- In-Ga-O in the amorphous phase (In:Ga at. ratio 1:5), O atom (bonded to 3 Ga; 2.98 Å from the defect) at interstitial H (charge -1; as a hydroxyl; nearest metals Ga at 2.2 Å, Ga at 2.4 Å, In at 2.7 Å, In at 3.0 Å and Ga at 3.2 Å): r2SCAN (remark: such values missed their lab check; a learned potential made the glass; metals trap two of the electrons, and in HSE06 such forms are almost never as stable as charge +1; includes a lasting rearrangement of the glass; the sign means little, as η is near 1) ¹⁷O C_Q -5.04 MHz, asymmetry ηQ of the quadrupole coupling tensor 0.96
- amorphous Ga-Zn oxide (Ga:Zn = 5:1), O atom (bonded to 2 Ga and 1 Zn at 1.82 to 1.93 Å), defect-free, quenched sample 3: r2SCAN (remark: such values missed their lab check; a learned potential made the glass) ¹⁷O C_Q 5.46 MHz, asymmetry ηQ of the quadrupole coupling tensor 0.45